crystal  symmetry  theory  result
La3CNF2  P21/m  r2SCAN  density 6.21 g/cm³; energy above competing phases 64 meV/atom; cohesive energy 5.94 eV/atom
cubic perovskite CsF₃Sr  -  r2SCAN  density 4.26 g/cm³; energy above competing phases 18 meV/atom; cohesive energy 4.69 eV/atom
cubic KNb₃O₃  Pm-3m, #221  r2SCAN  density 6.71 g/cm³; energy above competing phases 703 meV/atom; cohesive energy 5.38 eV/atom; states at Fermi level 0.56 per eV per atom
orthorhombic GaPd₂  Pnma, #62  r2SCAN  density 10.70 g/cm³; energy above competing phases -35 meV/atom; cohesive energy 4.32 eV/atom; states at Fermi level 0.40 per eV per atom
tetragonal HNaPd  P4/mmm, #123  r2SCAN  density 5.80 g/cm³; energy above competing phases 50 meV/atom; cohesive energy 2.72 eV/atom; states at Fermi level 0.13 per eV per atom
SrPt3  R-3m  r2SCAN  density 14.49 g/cm³; energy above competing phases -1 meV/atom; cohesive energy 5.49 eV/atom; states at Fermi level 0.54 per eV per atom
monoclinic Bi₃Cu₃S₇Tl₂  Cm, #8  r2SCAN  density 6.80 g/cm³; cohesive energy 3.26 eV/atom; states at Fermi level 0.024 per eV per atom
orthorhombic CoGeTe  Pbca, #61  r2SCAN  density 8.08 g/cm³; energy above competing phases 18 meV/atom; cohesive energy 3.75 eV/atom
orthorhombic Ba₂Si  Pnma, #62  r2SCAN  density 4.34 g/cm³; energy above competing phases -42 meV/atom; cohesive energy 3.36 eV/atom
rhombohedral HfLi₈O₆  R-3, #148  r2SCAN  density 4.17 g/cm³; energy above competing phases -1 meV/atom; cohesive energy 4.80 eV/atom
rhombohedral As₂BaO₁₁Ta₂  R-3c, #167  r2SCAN  density 5.86 g/cm³; energy above competing phases -15 meV/atom; cohesive energy 5.89 eV/atom
monoclinic Br₂O₂TlY  P2₁/m, #11  r²SCAN+rVV10  density 5.74 g/cm³; energy above competing phases 71 meV/atom; cohesive energy 4.50 eV/atom